First-principles data

compound	case	functional	remark	energy of reaction (infinitely separated reactants to product) [eV]
Si(100)-(2×1), with one H on each dimer atom	etch step H2O2(g) → H2O (near the surface, with no covalent bond to it) + O (on the site's neighbour Si and a further Si), with the surface's Si-Si and P-Si parted (the first reaction of H2O2 near the Si-Si back bond of (*Si)2(*SiH)SiH; doped with P; P in place of a subsurface Si, two bonds from the site), 1.18 nm² cell	RPBE//r²SCAN+rVV10	not checked against measurements; a state is metallic, and so sensitive to the k-mesh; for very heavy doping, and the dopant's effect is uncertain by about 0.1 eV	-3.40